Calculated properties

With DD-RSH-CAM, we obtain for ordered PbS0.75Se0.25 (space group P-1, no. 2) (remark: doubtful: the k-mesh, or the interpolation on it, may be too coarse) a computed widest gap near the Fermi level of 0.573 eV and a computed gap between filled and empty levels of 0.573 eV.

With r²SCAN, we obtain for a neutral Pd-on-In antisite (next to 3 Au and 6 Pd) in AuIn2NiPd (space group P3m1, no. 156) (30-atom cell) a density of states within about 0.4 eV of the Fermi level of 0.467 states/eV per atom.